Q: What does AK13 give for ScAl$_{3}$N$_{4}$ in R3m (-0.75% (11-20) biaxial strain)?
A: The electron effective mass m* is 1.83 m_e.